First-principles data

1. reaction [B(C2H3O2)(OH)2] + H2O ⇌ [B(C2H3O2)(OH)3]⁻ + H⁺ in aqueous solution, ligand, in any protonation state: acetate: DLPNO-CCSD(T)/CBS//B3LYP-D4 plus ωB97M-V/SMD solvation with no outer waters and a literature proton hydration energy (remark: the same calculation in ωB97M-V/SMD missed its lab check; the method's mean absolute error on like measurements is 4.4 log units) pKa at 25 °C 6.8
2. the aqueous equilibrium [Pd(C2HO4)(H2O)3]⁺ ⇌ [Pd(C2O4)(H2O)2] + H2O + H⁺, ligand, in any protonation state: oxalate: ωB97M-V/SMD//B3LYP-D4 with 12 explicit outer waters plus a DLPNO-CCSD(T) correction found without them (remark: the same calculation in ωB97M-V/SMD missed its lab check; the method's mean absolute error on like measurements is 1.9 log units) pKa at 25 °C -3.4